Computed values

crystal, symmetry, case, functional, result
IrGa2, P-62m, -, r²SCAN, mean density of states in a window of roughly ±0.2 eV centred on E_F 0.262 states/eV per atom
ZrNi2Sn, Fm-3m, "(110) surface, 6.6 Å film", BEEF-vdW, mean density of states in a window of roughly ±0.2 eV centred on E_F 0.900 states/eV per atom
rhombohedral Ti-Mo compound Ti3Mo2, R-3m, "(0001) facet, 13.7 Å film", N12, mean density of states in a window of roughly ±0.2 eV centred on E_F 1.350 states/eV per atom
L12 titanium trialuminide, Pm-3m, "(111) facet, 9.1 Å film", r²SCAN, mean density of states in a window of roughly ±0.2 eV centred on E_F 0.368 states/eV per atom
Nb4AlGeC2, P-6m2, "(11-20) surface, 7.9 Å film", PBEsol, mean density of states in a window of roughly ±0.2 eV centred on E_F 0.636 states/eV per atom
monoclinic Ni-Zn compound Ni7Zn3, C2/m, "(010) facet, 5.4 Å film", r²SCAN, mean density of states in a window of roughly ±0.2 eV centred on E_F 0.784 states/eV per atom; electron spin polarization in an energy window around E_F -53.21 %; highest spin magnetic moment among all atomic sites 0.889 Bohr magnetons
titanium gallium nitride Ti2GaN, -, "(11-20)-oriented film, about 9 Å thick (on the ordered crystal's own axes), with Zr for the outermost Ti", r²SCAN, mean density of states in a window of roughly ±0.2 eV centred on E_F 0.501 states/eV per atom; electron spin polarization in an energy window around E_F 6.20 %; highest spin magnetic moment among all atomic sites 0.099 Bohr magnetons
MnP-type palladium monogermanide, -, "(110) facet, 9.1 Å film", r²SCAN, mean density of states in a window of roughly ±0.2 eV centred on E_F 0.328 states/eV per atom